Calculated properties

Task: estimate the HSE06-D3(BJ)//r²SCAN+rVV10 result for the reaction O-Sn(iPr)(NMe2)2* + H2O → O-Sn(iPr)(NMe2)(OH)* + HNMe2 (co-reactant's ligand exchange; following O-H* + Sn(iPr)(NMe2)3 → O-Sn(iPr)(NMe2)2* + HNMe2; the grafted Sn is bonded to two O of the surface) on amorphous InGaZnO4 with 6.9 OH/nm² (slab model with a 1.16 nm² lateral cell) (remark: not checked against measurements; one patch of a glass that a learned potential made).
Answer: adsorption energy before reaction (negative if bound) -0.86 eV, E(separated products) − E(separated reactants) -0.21 eV, E_rxn at the most stable site found (separated products vs. separated reactants) -0.35 eV, ΔE_rxn from the separated reactants to the adsorbed products, prior to desorption -0.50 eV and desorption energy of the gaseous product 0.30 eV